- Ni$_2$PtPd [#123]: PBEsol (remark: without LO-TO splitting) highest zone-center phonon 254 cm⁻¹
- ordered Mg$_{0.25}$Cd$_{0.75}$ZnZr [#107]: HSE06 density of states within about 0.4 eV of the Fermi level 0.438 states/eV per atom, energy of mixing from MgZrZn and CdZrZn in the P4/nmm structure -13.77 meV/atom
- SrAg$_2$S$_2$ [#141], ε_[110] = +2%, uniaxial: HSE06 lowest optical phonon at the zone centre (negative if imaginary) 21.63 cm⁻¹
- ordered Mg$_{0.5}$Cd$_{0.5}$S$_{0.75}$Se$_{0.25}$ [#160]: PBEsol computed band gap 1.24 eV